HSE run on Zr2InAl (#139), iron-for-aluminum substitution, 1/8 substitution finished: ΔE_sub = 1.2 eV
PET-OMat-S (machine-learned potential) run on Cd5ZnS3Te3 (Cm), Ga substituting for Cd (site 2 of 5), 1 in 15 finished: ΔE_sub = 0.7 eV
r²SCAN run on C40 CrSi2, ruthenium-for-silicon substitution, 1/18 substitution finished: ΔE_sub = 2.2 eV
r²SCAN run on Cu6ZnO8 (#225), magnesium-for-zinc substitution, 1/4 substitution finished: ΔE_sub = -3.0 eV
N12 run on Y2S2Se (#71), chlorine-for-sulfur substitution, 1/14 substitution (remark: doubtful: it includes the strain energy of another functional's geometry) finished: ΔE_sub = 0.3 eV
r2SCAN+D3(BJ) run on RhClI2, tellurium-for-iodine substitution in a sheet, 1/16 substitution (remark: doubtful: it includes the strain energy of another functional's geometry) finished: ΔE_sub = 0.8 eV
r²SCAN run on D019 WIr3 (#194), cobalt-for-iridium substitution, 1/18 substitution finished: ΔE_sub = 0.7 eV
r²SCAN run on kesterite Cu2ZnGeS4, iridium-for-zinc substitution, 1/4 substitution finished: ΔE_sub = 3.0 eV
r2SCAN+D3(BJ)-ATM run on Cd4AsSe2I (#121), chlorine-for-selenium substitution, 1/8 substitution finished: ΔE_sub = 0.5 eV
HSE run on RhNiP (#129), copper-for-nickel substitution, 1/8 substitution (remark: doubtful) finished: ΔE_sub = 1.3 eV
AM05 run on Pt2B (#194), titanium-for-platinum substitution, 1/16 substitution (remark: doubtful: it includes the strain energy of another functional's geometry) finished: ΔE_sub = -1.1 eV
DFT-LDA run on Ti5Se4 (#87), chlorine-for-selenium substitution, 1/12 substitution (remark: doubtful: it includes the strain energy of another functional's geometry) finished: ΔE_sub = 0.4 eV
PET-MAD-S 1.6 (machine-learned potential) run on YAuO2 (#194), aluminum-for-yttrium substitution, 1/8 substitution finished: ΔE_sub = 3.0 eV
r²SCAN run on RuNi3Al4 (#65), iridium-for-ruthenium substitution, 1/4 substitution finished: ΔE_sub = -0.4 eV
r²SCAN run on CrPd6Zn (#47), mercury-for-zinc substitution, 1/4 substitution finished: ΔE_sub = 0.8 eV
PET-OMat-S (machine-learned potential) run on MnFe3Si4 (R3), Ge substituting for Si (next to 6 Fe, 1 Mn and 6 Si), 1 in 16 finished: ΔE_sub = 1.0 eV
r2SCAN+SOC run on α-Ta2C (#164), scandium-for-tantalum substitution, 1/18 substitution finished: ΔE_sub = 0.6 eV
GGA-PBEsol run on Y2Rh5As2 (#123), nickel-for-rhodium substitution (14-fold site), 1/20 substitution finished: ΔE_sub = 0.4 eV
r²SCAN run on In2AlN3 (#146), arsenic-for-nitrogen substitution (site 2 of 4), 1/24 substitution finished: ΔE_sub = 2.8 eV
r2SCAN+D3(BJ)-ATM run on α-PbO2-type GeO2, selenium-for-oxygen substitution, 1/16 substitution finished: ΔE_sub = 7.1 eV
r2SCAN-L run on Cu2CrS4, gold-for-copper substitution in a sheet, 1/8 substitution (remark: doubtful: it includes the strain energy of another functional's geometry) finished: ΔE_sub = 1.2 eV
HSE run on Y3SnTe2 (#12), bismuth-for-yttrium substitution (site 2 of 2), 1/15 substitution (remark: doubtful: it includes the strain energy of another functional's geometry) finished: ΔE_sub = 2.8 eV
r²SCAN run on Nb3Au2 (#139), zinc-for-gold substitution, 1/10 substitution finished: ΔE_sub = 0.2 eV
GGA-PBEsol run on w-BN (P63mc), Ga substituting for B, 1 in 36 finished: ΔE_sub = 4.6 eV
HSE run on double perovskite Ca3TeO6, phosphorus-for-oxygen substitution (site 2 of 3), 1/24 substitution finished: ΔE_sub = 6.6 eV
BLYP run on Sc3InO2 (Pmmn), Cd substituting for In, 1 in 4 (remark: doubtful: it includes the strain energy of another functional's geometry) finished: ΔE_sub = 0.2 eV
GGA-PBEsol run on TiTaNiAu (#99), copper-for-nickel substitution, 1/8 substitution finished: ΔE_sub = 0.6 eV
DFT-LDA run on KB3H8 (#63), gallium-for-boron substitution (4-fold site), 1/12 substitution finished: ΔE_sub = 1.4 eV
GGA-PBEsol run on U3Fe2PtGa3 (P3), Au substituting for Fe (next to 6 Ga and 3 U), 1 in 6 (remark: doubtful) finished: ΔE_sub = 0.0 eV
mBEEF run on MgSiO3 post-perovskite (#63), carbon-for-oxygen substitution (site 2 of 2), 1/36 substitution (remark: doubtful: it includes the strain energy of another functional's geometry) finished: ΔE_sub = 8.3 eV
HSE run on NaGaGeS4 (#82), iron-for-germanium substitution, 1/4 substitution finished: ΔE_sub = 1.2 eV
GGA-PBEsol run on BeCdZn2S4 (#8), phosphorus-for-sulfur substitution (site 1 of 8), 1/16 substitution (remark: doubtful) finished: ΔE_sub = 2.1 eV